DFT results

We ran r2SCAN+rVV10 on a film of Tl(0001) on hexagonal Si$_{3}$N$_{4}$(10$\bar{1}$0), coincidence cell 2 (remark: this method failed a lab check: work of separation) and found that its separation work is 1.27 J/m^2.